Simulation summary

Calculations on W6CoPtNi4 (Amm2) with r2SCAN+SOC yield a density of electronic states g(E) within roughly 0.4 eV on either side of the Fermi level of 0.746 states/eV per atom.

With r2SCAN, we obtain for cubic PtAsS (P2_13, no. 198) a density of electronic states g(E) within roughly 0.4 eV on either side of the Fermi level of 0.455 states/eV per atom.

Calculations on trigonal In2PAs (P3m1, no. 156) with PBEsol yield a density of electronic states g(E) within roughly 0.4 eV on either side of the Fermi level of 0.398 states/eV per atom and an energy per atom referenced to the P-3m1-ordered phase with 12% unlike pairs of -0.927 meV/atom.

Calculations on cubic CoNi5Te8 (F-43m, no. 216) with r2SCAN yield a density of electronic states g(E) within roughly 0.4 eV on either side of the Fermi level of 0.600 states/eV per atom.

With WC, we obtain for In4Ga3P5Bi2 (R3m) a density of electronic states g(E) within roughly 0.4 eV on either side of the Fermi level of 0.382 states/eV per atom.

With PBEsol, we obtain for orthorhombic Co5AgAl6 (Cmmm, no. 65) a density of electronic states g(E) within roughly 0.4 eV on either side of the Fermi level of 0.516 states/eV per atom, a spin polarization near EF of 13.44 % and a largest single-site spin moment (m_max) of 0.455 Bohr magnetons.

Calculations on Y3ScPt4Ag4 (Cm) (+3.6% uniaxial strain along [100]) with PBEsol yield a density of electronic states g(E) within roughly 0.4 eV on either side of the Fermi level of 0.469 states/eV per atom, a strain energy of 7.262 meV/atom and a uniaxial tensile stress (negative in compression) of 3.329 GPa.

With OFR2, we obtain for trigonal W2MoSiC4 (P3m1, no. 156) (ordered P3m1 structure with 10% unlike-atom pairs) a density of electronic states g(E) within roughly 0.4 eV on either side of the Fermi level of 0.520 states/eV per atom.

Calculations on orthorhombic Mg4La4BiAs3O2 (Amm2, no. 38) (fixed Mg4La4BiSb3O2 cell) with r2SCAN+D3(BJ)-ATM yield a density of electronic states g(E) within roughly 0.4 eV on either side of the Fermi level of 0.460 states/eV per atom.

Calculations on monoclinic Ag2CuAu9 (C2/m, no. 12) with r2SCAN (remark: doubtful) yield a density of electronic states g(E) within roughly 0.4 eV on either side of the Fermi level of 0.261 states/eV per atom.

Calculations on orthorhombic FeCuSi (Cmcm, no. 63) (under 8 GPa pressure) with r2SCAN yield a density of electronic states g(E) within roughly 0.4 eV on either side of the Fermi level of 0.411 states/eV per atom and a largest single-site spin moment (m_max) of 2.277 Bohr magnetons.

Calculations on TiMo3S2Te6 (P3m1) (at 4.5 GPa) with M06-SX yield a density of electronic states g(E) within roughly 0.4 eV on either side of the Fermi level of 0.152 states/eV per atom.

Calculations on orthorhombic Ag5Al6 (Immm, no. 71) (under 3 GPa pressure) with MS0 yield a density of electronic states g(E) within roughly 0.4 eV on either side of the Fermi level of 0.296 states/eV per atom.

Calculations on Ba4ZnAg2Al (Cm) with optPBE-vdW yield a density of electronic states g(E) within roughly 0.4 eV on either side of the Fermi level of 0.946 states/eV per atom.

With HSE06, we obtain for orthorhombic Fe14AlSn (Cmmm, no. 65) ((010) biaxial strain, ε = +1%) a density of electronic states g(E) within roughly 0.4 eV on either side of the Fermi level of 0.353 states/eV per atom, a spin polarization near EF of -47.07 % and a largest single-site spin moment (m_max) of 2.982 Bohr magnetons.

Calculations on monoclinic V2GeO6 (C2/m, no. 12) (NSP calculation) with PBEsol yield a density of electronic states g(E) within roughly 0.4 eV on either side of the Fermi level of 0.743 states/eV per atom and an energy difference E − EFM (reference initialized as FM) of 55.86 meV per V atom.

Calculations on orthorhombic LaCu2BiO2Te2 (Cmm2, no. 35) (atomic ordering with P4mm symmetry) with SOGGA yield a density of electronic states g(E) within roughly 0.4 eV on either side of the Fermi level of 0.116 states/eV per atom.

Calculations on tetragonal CrPtNi6 (P4/mmm, no. 123) with r2SCAN yield a density of electronic states g(E) within roughly 0.4 eV on either side of the Fermi level of 1.196 states/eV per atom, a spin polarization near EF of -37.58 % and a largest single-site spin moment (m_max) of 2.799 Bohr magnetons.

With HSE06, we obtain for monoclinic Pd2Ni2SnGe (C2/m, no. 12) a density of electronic states g(E) within roughly 0.4 eV on either side of the Fermi level of 0.192 states/eV per atom.

With HSE06, we obtain for trigonal Cr2MoVN4 (P3m1, no. 156) (ordered P3m1 structure with 9% unlike-atom pairs) a density of electronic states g(E) within roughly 0.4 eV on either side of the Fermi level of 0.370 states/eV per atom.

Calculations on ScPtCo2 (P4/mmm) (spins 90° spiral) with HSE06 (remark: doubtful: the cells may be in different spin or electronic states, so their differences needn't come from the stated change) yield a density of electronic states g(E) within roughly 0.4 eV on either side of the Fermi level of 0.323 states/eV per atom and an E − E(parallel-spin start) of 81.48 meV per Co atom.

With HSEsol, we obtain for triclinic Ba8Cu3Au3Zn2 (P1, no. 1) a density of electronic states g(E) within roughly 0.4 eV on either side of the Fermi level of 0.627 states/eV per atom.

Calculations on TaRu5CoAl5 (I-4m2) with rev-vdW-DF2 yield a density of electronic states g(E) within roughly 0.4 eV on either side of the Fermi level of 0.582 states/eV per atom.

Calculations on Mn2IrCo2PdGa2 (Fmm2) with r2SCAN yield a density of electronic states g(E) within roughly 0.4 eV on either side of the Fermi level of 0.407 states/eV per atom, a spin polarization near EF of 6.71 %, a largest single-site spin moment (m_max) of 3.761 Bohr magnetons and an energy per atom referenced to the P-4m2 atomic arrangement of 38.76 meV/atom.

With r2SCAN, we obtain for orthorhombic ScMnPb (Pnma, no. 62) a density of electronic states g(E) within roughly 0.4 eV on either side of the Fermi level of 0.713 states/eV per atom and a largest single-site spin moment (m_max) of 3.782 Bohr magnetons.

Calculations on Hf3Ta2SbN6 (P3m1) (on the lattice of Hf3Ta2WN6) with r2SCAN yield a density of electronic states g(E) within roughly 0.4 eV on either side of the Fermi level of 0.188 states/eV per atom.

With r2SCAN+D3(BJ)-ATM, we obtain for triclinic C10H12Cl2AgN4O2 (P-1, no. 2) (remark: doubtful: the average over energy may be far from the value at the Fermi level itself, and can even change the other way) a density of electronic states g(E) within roughly 0.4 eV on either side of the Fermi level of 0.088 states/eV per atom.

Calculations on HgFe (P4/mmm) with WC (remark: not the ground state) yield a density of electronic states g(E) within roughly 0.4 eV on either side of the Fermi level of 1.515 states/eV per atom, a largest single-site spin moment (m_max) of 2.539 Bohr magnetons, a MCA energy (positive for easy-axis anisotropy) of 0.086 meV/atom, a magnetocrystalline anisotropy energy per unit volume (positive values favor an easy axis) of 0.854 MJ/m³ and an orbital moment of the most magnetic element of 0.104 Bohr magnetons.

With optB86b-vdW, we obtain for orthorhombic Cu3MnO4 (Cmmm, no. 65) a density of electronic states g(E) within roughly 0.4 eV on either side of the Fermi level of 0.651 states/eV per atom, a spin polarization near EF of -25.47 % and a largest single-site spin moment (m_max) of 2.558 Bohr magnetons.

With HSE06, we obtain for URh2Sn2 (I4/mmm) (remark: not the ground state) a density of electronic states g(E) within roughly 0.4 eV on either side of the Fermi level of 0.381 states/eV per atom and a largest single-site spin moment (m_max) of 2.906 Bohr magnetons.

Calculations on trigonal Pt5SSe8Te (P3m1, no. 156) (+2% equibiaxial strain in (0001), other strain components zero) with r2SCAN-L (remark: doubtful) yield a density of electronic states g(E) within roughly 0.4 eV on either side of the Fermi level of 0.291 states/eV per atom.

Calculations on hexagonal ZnZr3C2 (P6_3/mmc, no. 194) with PBEsol yield a density of electronic states g(E) within roughly 0.4 eV on either side of the Fermi level of 0.539 states/eV per atom.